Simulation summary

formula & space group & case & theory & result \\
\hline
TiGeO4 & Pmmm & Cl substituting for O (next to 1 Ge and 2 Ti), 1 in 24 & DD-r²SCANH & calculated energy gap between occupied and unoccupied states 2.007 eV; net μ$_{spin}$ per cell 1 μ_B; maximum local spin moment 0.627 μ_B \\
BiSb$_3$Se$_6$ & Cm & - & GGA-PBEsol & calculated energy gap between occupied and unoccupied states 0.056 eV \\
H$_2$HgNCl & Pmma & neutral N interstitial, 40-atom cell & HISS & calculated energy gap between occupied and unoccupied states 3.323 eV; net μ$_{spin}$ per cell 1 μ_B; maximum local spin moment 0.190 μ_B \\
Si$_8$C$_7$Ge & F$\bar{4}$3m & - & HSE & calculated energy gap between occupied and unoccupied states 0.000 eV \\